Computed values

Ca2Al3Si4 [Cmc21], (001) surface, Ca-terminated, with 2 Si beneath by r2SCAN → work function 2.60 eV
HgZnSe2 [I-42d], N substitutional on Se by HSE06 (remark: further charges may be stable) → transition level above valence band (+1/-1) 0.14 eV, transition level below conduction band (+1/-1) 0.86 eV
Hg2(AsO4)F [C2/c], Mo on As's site, in equilibrium with the phases into which the crystal would decompose by r²SCAN with HSE06 band edges → formation energy with Fermi level at valence band top (charge +1) -1.19 eV, formation energy with Fermi level at valence band top (charge 0) 0.99 eV, formation energy with Fermi level at valence band top (charge -1) 3.75 eV
Eu3Cu2Zn2P4 [P-3m1], (10-11) surface, terminated by Eu (out of EuP), with Cu, P (out of EuP) and P beneath by r2SCAN → surface energy 1.02 J/m²